Simulation summary

Q: What does HSE06 give for Nb6SeS [Pm-3, No. 200] (remark: doubtful: it includes the strain energy of another functional's geometry)?
A: The energy of mixing from Nb3S and Nb3Se in the Pm-3n structure is 6.887 meV/atom.